Simulation summary

formula & system & method & remark & result \\
\hline
reaction [Cu(H$_{2}$O)$_{6}$]²⁺ + N$_{2}$H$_{4}$ ⇌ [Cu(N$_{2}$H$_{4}$)(H$_{2}$O)$_{5}$]²⁺ + H$_{2}$O in aqueous solution & ligand, in any protonation state: hydrazine & ωB97M-V/C-PCM//B3LYP-D4 with no outer waters & the same calculation in ωB97M-V/SMD missed its lab check & log10 of the binding constant at 25 °C 8.5 \\
[Ru(C$_{2}$H$_{8}$N$_{2}$)(H$_{2}$O)$_{4}$]³⁺(aq) + C$_{2}$H$_{8}$N$_{2}$(aq) ⇌ [Ru(C$_{2}$H$_{8}$N$_{2}$)$_{2}$(H$_{2}$O)$_{2}$]³⁺(aq) + 2 H$_{2}$O & ligand, in any protonation state: ethylenediamine & ωB97M-V/SMD//B3LYP-D4 with 12 explicit outer waters & this method missed its lab check; the method's mean absolute error on like measurements is 1.8 log units; a structure keeps a stray imaginary mode & log10 of the binding constant at 25 °C 16.1; standard Gibbs energy of reaction at 25 °C -92.0 kJ/mol \\
aqueous complexation reaction [In(H$_{2}$O)$_{6}$]³⁺ + C$_{6}$H$_{4}$NO$_{2}$⁻ = [In(C$_{6}$H$_{4}$NO$_{2}$)(H$_{2}$O)$_{4}$]²⁺ + 2 H$_{2}$O & ligand, in any protonation state: picolinate & ωB97M-V/SMD//B3LYP-D4 with 12 explicit outer waters plus a DLPNO-CCSD(T) correction found without them & the same calculation in ωB97M-V/SMD missed its lab check; the method's mean absolute error on like measurements is 2.3 log units & log10 of the binding constant at 25 °C 11.6 \\
ligand substitution [Zn(NH$_{3}$)$_{3}$(H$_{2}$O)$_{3}$]²⁺ + NH$_{3}$ ⇄ [Zn(NH$_{3}$)$_{4}$]²⁺ + 3 H$_{2}$O in aqueous medium & - & PBE0-D3(BJ)/SMD//B3LYP-D4 with no outer waters & the same calculation in ωB97M-V/SMD missed its lab check; the method's mean absolute error on like measurements is 8.8 log units & log10 of the binding constant at 25 °C 10.0 \\